DFT results

Task: estimate the DFT (r2SCAN) result for Ag migration by the interstitial mechanism in Zr [P63/mmc] (remark: not checked against measurements).
Answer: solution energy at the highest saddle point, relative to bulk Ag 2.71 eV

Task: estimate the PBEsol on r2SCAN geometries result for Li migration by the interstitial mechanism in Ti2N [P42/mnm] (remark: not checked against measurements).
Answer: solution energy at the highest saddle point, relative to bulk Li 3.48 eV